Computed values

Bi2Ba2S5 (C2/m, #12); DFT-PBEsol; formation energy per atom -1.16 eV per atom
HgSnSe2 (R3m, #160), 2D slab, 1 layer; rVV10; formation energy per atom -0.06 eV per atom